Calculated properties

When the interface of SiGe (Ge fraction 0.0625) with SiGe (Ge fraction 0.8125), strained to Si$_{0.625}$Ge$_{0.375}$ (001) is calculated with HSE06 + SOC, the conduction band offset of Si$_{0.1875}$Ge$_{0.8125}$ with respect to Si$_{0.9375}$Ge$_{0.0625}$ is 0.489 eV, the valence band offset of Si$_{0.9375}$Ge$_{0.0625}$ with respect to Si$_{0.1875}$Ge$_{0.8125}$ is -0.628 eV, the theoretical energy gap of Si$_{0.9375}$Ge$_{0.0625}$ is 0.892 eV and the theoretical energy gap of Si$_{0.1875}$Ge$_{0.8125}$ is 0.753 eV. When SrF$_2$(111) (Fm$\bar{3}$m) on a K$_2$PdCl$_6$(111) (Fm$\bar{3}$m) substrate is calculated with r²SCAN+rVV10, the work of separation (WoS) is 0.367 J/m2, the closest atomic contact across the interface is 2.55 Å and the interfacial dipole shift is 0.384 eV. When the interface of In$_{0.5}$Al$_{0.125}$Ga$_{0.375}$As with InAlAs (In fraction 0.4375), strained to InP (001) is calculated with HSE06 + SOC, the conduction band offset of In$_{0.4375}$Al$_{0.5625}$As with respect to In$_{0.5}$Al$_{0.125}$Ga$_{0.375}$As is 0.491 eV, the valence band offset of In$_{0.5}$Al$_{0.125}$Ga$_{0.375}$As with respect to In$_{0.4375}$Al$_{0.5625}$As is 0.212 eV, the theoretical energy gap of In$_{0.5}$Al$_{0.125}$Ga$_{0.375}$As is 0.825 eV and the theoretical energy gap of In$_{0.4375}$Al$_{0.5625}$As is 1.53 eV. We ran r²SCAN+rVV10 on CaI$_2$(0001) (P$\bar{3}$m1) on a Se(10$\bar{1}$0) (P3$_1$21) substrate and found that its work of separation (WoS) is 0.176 J/m2, its closest atomic contact across the interface is 3.63 Å and its interfacial dipole shift is -0.0907 eV.